We ran DFT (PBEsol) on Ga2Cu2Te3Se (No. 5) (remark: doubtful: the gap is so narrow that the bands may be inverted) and found that its effective mass of electrons is 0.03 m₀.
When ZrP2O6F2 (No. 164) is calculated with rVV10 (remark: doubtful), the effective mass of electrons is 1.08 m₀.
When TaRb3TeSePo2 (No. 8) is calculated with r2SCAN meta-GGA, the effective mass of electrons is 0.96 m₀.
When Ga2SSe2 (No. 44) is calculated with DFT (PBEsol), the effective mass of electrons is 0.15 m₀.
We ran r2SCAN meta-GGA on InAuS2 (No. 166) and found that its effective mass of electrons is 0.21 m₀.
We ran DFT (PBEsol) on K2CdGeTe4 (I-4) and found that its effective mass of electrons is 2.87 m₀.
We ran DFT (PBEsol) on Zn3PbS2Se2 (No. 35) and found that its effective mass of electrons is 0.27 m₀.
We ran rev-vdW-DF2 on SnRaCl5F (No. 8) and found that its effective mass of electrons is 0.48 m₀.